With DFT (LDA), we obtain for AgTe3 [Im-3m] (+1.5% uniaxial strain along [111]) (remark: doubtful) an average DOS within approximately ±0.2 eV of the Fermi level of 0.383 states/eV per atom and an average v_F of 8.463 10⁵ m/s.